DFT results

- Cd4 Po2 S1 Se1 (I-4, #82): sX-LDA computed smallest valence-to-conduction band gap at the same k-point 0.362 eV
- Ba3 O7 Sn2 (Cmmm, #65): hybrid DFT (HSE06) computed smallest valence-to-conduction band gap at the same k-point 3.577 eV
- In3Al3Sb2As4 (P3m1): DSH computed smallest valence-to-conduction band gap at the same k-point 0.987 eV
- Ag1 As1 S4 Zn1 (I-4, #82): hybrid DFT (HSE06) computed smallest valence-to-conduction band gap at the same k-point 2.810 eV